Calculated properties

We ran HSE06 on r²SCAN geometries on 90° Shockley partials in BAs in F-43m, cubic (Burgers vector 1/6⟨112⟩, line along ⟨110⟩, glide plane (111), core structure: glide set, with the double-period reconstruction, dipole array with cores 17 Å apart) (remark: this method missed its lab check) and found that its highest occupied level relative to the bulk VBM, over both cores (bulk band gap 1.84 eV) is 0.13 eV and its lowest unoccupied state above the bulk valence band maximum, over both dislocation cores, for a bulk band gap of 1.84 eV is 0.98 eV.